Cs2SiI6 (Fm-3m), (111) surface; r²SCAN; γ_surf: 0.07 J m-2
(100) CsSi₃P₃ surface (#12); r2SCAN+rVV10; γ_surf: 0.36 J m-2
(110) Ca₃SbO surface (#221); r²SCAN; γ_surf: 0.37 J m-2
Au3NbTe4 (P-43m), (111) surface; r2SCAN+rVV10 (remark: may be polar); γ_surf: 0.58 J m-2
(201) Zn₂₆SnTe₂₇ surface (#8); r2SCAN+rVV10; γ_surf: 0.48 J m-2
(110) Ni₂PtGa₃ surface (#65), nonmagnetic calculation; r²SCAN; γ_surf: 1.58 J m-2
MnSb2O6 (P-31m), (0001) surface; r²SCAN; γ_surf: 0.68 J m-2
(10-10) W₃PtC₂ surface (#187); r²SCAN; γ_surf: 3.11 J m-2
CoAlSi (F-43m), (111) surface, no spin; r²SCAN; γ_surf: 1.67 J m-2
Y2Os3Ir (R-3m), (10-11) surface; r²SCAN; γ_surf: 2.28 J m-2
CrB-type ScSi (Cmcm), (101) surface; r²SCAN; γ_surf: 1.32 J m-2
(SF₆)(F₂) (#148), (10-11) slab; r2SCAN+rVV10 (remark: perhaps lowered by a distortion); γ_surf: 0.07 J m-2